When substitutional Pb on the Al site in C15 CaAl2 in Fd-3m (1 out of 16) is calculated with TPSS, the D(E) averaged from about 0.4 eV below to about 0.4 eV above EF is 0.484 states/eV per atom.
We ran r2SCAN+D3(BJ) on In3GaSbBi3 in Pmm2 and found that its D(E) averaged from about 0.4 eV below to about 0.4 eV above EF is 0.343 states/eV per atom.